DFT results

SevenNet-l3i5 (machine-learned potential) run on Hf-Zr-Fe-Bi compound Hf3Zr3FeBi2 (space group P-62m, No. 189) finished: VRH shear modulus G = 27.06 GPa, Hill Young's modulus E_H = 75.15 GPa, second-order elastic constant C11 = 148.6 GPa, second-order elastic constant C12 = 100.7 GPa, second-order elastic constant C13 = 100.1 GPa, second-order elastic constant C33 = 119.7 GPa
PBEsol run on barium yttrium silver oxide Ba2YAgO4 (space group P4/mmm, No. 123), at 5 GPa finished: mean atomic volume = 18.7 Å^3/atom